{"formula": "Ni4CaO8", "sg": "R-3m", "xc": "DFT-LDA", "remark": "doubtful", "mean density of states in a window of roughly ±0.4 eV centred on EF [states/eV per atom]": 0.519, "DOS spin polarization near EF [%]": 27.24}
{"formula": "GaInSe2", "case": "2D sheet", "xc": "DFT-LDA", "remark": "doubtful", "ionization potential [eV]": 6.21}
{"formula": "GaAlO3", "sg": "R3c", "case": "+1% uniaxial strain along [1-100], other dimensions held", "xc": "DFT (PBEsol)", "average nearest-neighbor distance [Å]": 1.890, "d_min(O–first shell) [Å]": 1.878, "maximum first-shell bond length around oxygen [Å]": 2.104}
{"formula": "CTi2O6", "sg": "C222", "xc": "SevenNet-0 (machine-learned potential)", "compression modulus [GPa]": 94}
{"formula": "MoTaC2", "sg": "R-3m", "xc": "MACE-MPA-0 (machine-learned potential)", "E_f [eV atom⁻¹]": -0.25}
{"formula": "PbSi2C2Sn", "sg": "P3m1", "xc": "rev-vdW-DF2", "volume [Å³ per atom]": 16.9}
{"formula": "SnGe", "sg": "F-43m", "xc": "RPBE", "mean density of states in a window of roughly ±0.2 eV centred on EF [states/eV per atom]": 0.062}
{"formula": "perovskite cesium cadmium fluoride", "case": "ε_[110] = +1%, uniaxial", "xc": "PET-MAD-S 1.6+D3(BJ) (machine-learned potential)", "volume [Å³ per atom]": 17.8}